DFT results

formula & symmetry & method & bulk modulus B [GPa] \\
\hline
Ti2Fe3Si & P63/mmc & r2SCAN & 162 \\
Cs2Na2SnSi11As8P4 & Pm, no. 6 & r2SCAN & 29 \\